DFT results

ordered Sc0.5In0.5N (No. 141), pressure: 2.5 GPa / HSE06 / theoretical smallest direct gap 2.895 eV
ordered Sn0.5Si0.5O2 (No. 65), pressure: 5 GPa / G0W0+BSE / refractive index at 589 nm with excitons 1.860